Compound, Case, Theory, Remark, Result
tetragonal CaHI(001) covered by cubic CoSi2(110), -, r2SCAN+rVV10, -, shortest distance across the interface 3.16 Å; interface dipole potential 0.46 eV
P63/mmc ZrNi3(10-10) on Pmmn Cu3Al(001), -, r2SCAN+rVV10, -, work of interfacial separation 4.15 J m⁻²; shortest distance across the interface 2.50 Å; Φ(ZrNi3) − Φ(Cu3Al) -0.70 eV
Pnma MoO3(100) on Fm-3m HoN(100), -, r2SCAN+rVV10, -, work of interfacial separation 1.07 J m⁻²; shortest distance across the interface 2.35 Å; interface dipole potential 3.12 eV
AlGaAs2(001) contacted by NbIr, -, r2SCAN with HSE06 band edges, this method failed its lab check, electron barrier height 0.79 eV; hole barrier height 0.95 eV
tetragonal AlGaAs2(100) [zincblende (110)] covered by tetragonal AlInAs2(100) [zincblende (110)], -, r2SCAN+rVV10, -, work of separation (WoS) 1.94 J m⁻²; minimum film–substrate interatomic distance 2.43 Å; interface dipole energy 0.05 eV
"tetragonal Ga2AsP(100) [zincblende (110)] covered by cubic SiGe(110), lattice match 3", -, r2SCAN+rVV10, -, work of separation (WoS) 1.78 J m⁻²; minimum film–substrate interatomic distance 2.31 Å; interface dipole energy 0.17 eV
P_Ge at the NiGe(001)/Ge(001) interface, at a coverage of 1.03 × 10¹⁴ atoms cm⁻², r2SCAN meta-GGA, the Fermi level reaches a band edge; an idealized interface; this method failed its lab check, "electron Schottky barrier height shift, doped minus undoped -0.01 eV"
orthorhombic NbB(111) covered by TiSi2(111) (Fddd), -, r2SCAN+rVV10, -, work of interfacial separation 4.13 J m⁻²; shortest distance across the interface 2.04 Å; Φ(TiSi2) − Φ(NbB) 0.31 eV
monoclinic MoO2(100) covered by hexagonal V2AlC(0001), -, r2SCAN+rVV10, -, work of interfacial separation 3.69 J m⁻²; shortest distance across the interface 2.07 Å; Φ(V2AlC) − Φ(MoO2) 0.69 eV
Ge(001) contacted by AuGa2, -, r2SCAN with HSE06 band edges, this method failed its lab check, electron barrier height 0.67 eV; hole barrier height -0.02 eV
amorphous ZrxSi1−xO2 (x = 0.7) in contact with GaN, -, r2SCAN with hybrid band edges, a learned potential made the glass, hole tunneling barrier 1.107 eV
Re(0001)/YOF(0001) interface, -, r2SCAN+rVV10 with HSE06 band edges, -, electron barrier height 3.04 eV
cubic CdS(110)/rhombohedral CuAlO2(01-12), -, r2SCAN+rVV10 with HSE06 band edges, -, barrier height for holes going from CdS to CuAlO2 -0.42 eV; barrier height for electrons going from CuAlO2 to CdS -1.80 eV
rhombohedral MgTiO3(01-12) covered by cubic SiGe(110), -, r2SCAN+rVV10, -, work of interfacial separation 1.18 J m⁻²; shortest distance across the interface 1.67 Å; interface dipole potential 1.69 eV
orthorhombic RuSb2(101) with a tetragonal NbAs(001) overlayer, -, r2SCAN+rVV10 with HSE06 band edges, this method failed a lab check: a barrier's change between two metals on one substrate, electron barrier height 0.14 eV; hole barrier height 0.38 eV
Im-3m Fe(110) on F-43m AlP(110), -, r2SCAN+rVV10, this method failed a lab check: work of separation, work of interfacial separation 2.91 J m⁻²